DFT results

- trigonal Al$_{3}$YN$_{4}$ (#156): GGA-PBE lowest Γ-point phonon frequency excluding acoustic modes (imaginary reported as negative) 77.55 cm-1, average ε$_{∞}$ 5.682
- GeSi3O8 (C2), at 8 GPa: GGA-PBEsol lowest Γ-point phonon frequency excluding acoustic modes (imaginary reported as negative) 86.91 cm-1
- trigonal LuLaO$_{2}$S (#156), -1.5% biaxial strain in the (0001) plane: SevenNet-l3i5 (machine-learned potential) lowest Γ-point phonon frequency excluding acoustic modes (imaginary reported as negative) 40.77 cm-1
- orthorhombic MgSrOTe (#63): SevenNet-l3i5 (machine-learned potential) lowest Γ-point phonon frequency excluding acoustic modes (imaginary reported as negative) -132.3 cm-1
- monoclinic NiCoTi$_{2}$Si$_{2}$ (#11): PET-OMat-S (machine-learned potential) lowest Γ-point phonon frequency excluding acoustic modes (imaginary reported as negative) 129.7 cm-1
- rhombohedral carbon (C) (#166): DFT-LDA lowest Γ-point phonon frequency excluding acoustic modes (imaginary reported as negative) 31.26 cm-1
- monoclinic Al$_{4}$Ga$_{4}$N$_{7}$As (#6): PET-OMat-S (machine-learned potential) lowest Γ-point phonon frequency excluding acoustic modes (imaginary reported as negative) 86.46 cm-1
- cubic fluorite tin dioxide: r²SCAN lowest Γ-point phonon frequency excluding acoustic modes (imaginary reported as negative) 319.8 cm-1
- tetragonal ZnMn$_{6}$GeC$_{2}$ (#123): SevenNet-l3i5 (machine-learned potential) lowest Γ-point phonon frequency excluding acoustic modes (imaginary reported as negative) 90.90 cm-1
- wurtzite gallium phosphide (#186), +0.5% uniaxial strain along [11-20]: GGA-PBEsol lowest Γ-point phonon frequency excluding acoustic modes (imaginary reported as negative) 73.42 cm-1
- willemite-II silicon nitride: PET-OMAD-S (machine-learned potential) lowest Γ-point phonon frequency excluding acoustic modes (imaginary reported as negative) 266.1 cm-1
- Ge3Sn (P2/m): GFN1-xTB (tight binding) lowest Γ-point phonon frequency excluding acoustic modes (imaginary reported as negative) 29.26 cm-1
- rhombohedral Zr$_{3}$Te$_{2}$S (#155): r²SCAN lowest Γ-point phonon frequency excluding acoustic modes (imaginary reported as negative) 116.9 cm-1
- orthorhombic Zr$_{2}$CaPbO$_{6}$ (#65): GGA-PBE lowest Γ-point phonon frequency excluding acoustic modes (imaginary reported as negative) -116.7 cm-1
- hexagonal tungsten carbide: PET-MAD-S 1.6 (machine-learned potential) lowest Γ-point phonon frequency excluding acoustic modes (imaginary reported as negative) 573.0 cm-1
- 4H-silicon carbide, -0.8% uniaxial strain along [0001]: PET-OMat-S (machine-learned potential) lowest Γ-point phonon frequency excluding acoustic modes (imaginary reported as negative) 190.7 cm-1